Computed values

## FeRu3Al12 (Amm2)
SevenNet-0 (machine-learned potential) results
Γ-point frequency of the computational cell's topmost phonon branch: 360.9 1/cm
mixing enthalpy with respect to P42/mnm FeAl₃ and P42/mnm RuAl₃: -25.69 meV/atom

## CdHgZn2TeSe3 (Pm)
PBEsol results
Γ-point frequency of the computational cell's topmost phonon branch: 198.4 1/cm
mixing enthalpy with respect to Pm CdHgZn₂Te₄ and Pm CdHgZn₂Se₄: 20.98 meV/atom

## Ga2Sc3AlN4P2 (Cm)
PET-OMAD-S (machine-learned potential) results
Γ-point frequency of the computational cell's topmost phonon branch: 695.3 1/cm

## In₅Al₃P₂Sb₆ (Pm, no. 6)
PET-OMat-S (machine-learned potential) results
Γ-point frequency of the computational cell's topmost phonon branch: 386.6 1/cm
mixing enthalpy with respect to R3m Al₄PSb₃ and R3m In₄PSb₃: 11.54 meV/atom

## ZrAg₃NaSeS₃ (R3m, no. 160)
Hartree-Fock results
Γ-point frequency of the computational cell's topmost phonon branch: 373.5 1/cm
mixing enthalpy with respect to P-43m NaAg₃ZrSe₄ and P-43m NaAg₃ZrS₄: -0.645 meV/atom

## BiSr₂SbO₂S₃ (Cm, no. 8)
MACE-MPA-0 (machine-learned potential) results
Γ-point frequency of the computational cell's topmost phonon branch: 609.3 1/cm
mixing enthalpy with respect to C2/m Sr₂Sb₂O₂S₃ and C2/m Sr₂Bi₂O₂S₃: -2.768 meV/atom

## Ag₃PSe₄ (I-42m, no. 121)
PBEsol results
Γ-point frequency of the computational cell's topmost phonon branch: 366.5 1/cm

## WO₂F₂, sheet
rVV10+SOC results
Γ-point frequency of the computational cell's topmost phonon branch: 908.4 1/cm

## HfS₃, sheet
SevenNet-l3i5 (machine-learned potential) results
Γ-point frequency of the computational cell's topmost phonon branch: 485.2 1/cm

## Mn₂RbCsBr₆ (P-6m2, no. 187)
SevenNet-l3i5 (machine-learned potential) results
remark: not the ground state
Γ-point frequency of the computational cell's topmost phonon branch: 181.0 1/cm
mixing enthalpy with respect to P63/mmc CsMnBr₃ and P63/mmc RbMnBr₃: 0.775 meV/atom

## Mg₃Ca₅C₁₆ (Fmmm, no. 69)
PET-OMAD-S (machine-learned potential) results
Γ-point frequency of the computational cell's topmost phonon branch: 1970 1/cm

## AuIrNb₆ (Pm-3, no. 200)
PBEsol results
Γ-point frequency of the computational cell's topmost phonon branch: 282.7 1/cm
isotropic Poisson ratio (VRH): 0.316
longitudinal sound velocity vl (polycrystalline): 5.451 km s⁻¹
aggregate shear-wave velocity VS: 2.825 km s⁻¹
elastic-constant Debye temperature TD: 366.2 K

## Al₃In₂Sc₂N₇ (Cm, no. 8)
PET-MAD-S 1.6+D3(BJ) (machine-learned potential) results
Γ-point frequency of the computational cell's topmost phonon branch: 728.4 1/cm

## CsTlK2S2 (Pmn21)
SevenNet-l3i5 (machine-learned potential) results
Γ-point frequency of the computational cell's topmost phonon branch: 209.2 1/cm

## CsRbInBiI6 (F-43m)
PBEsol results
Γ-point frequency of the computational cell's topmost phonon branch: 113.5 1/cm
harmonic mean of the directional hole effective masses: 0.050 m_0

## RhRb₃Cl₅F (Cm, no. 8)
PBEsol results
Γ-point frequency of the computational cell's topmost phonon branch: 442.1 1/cm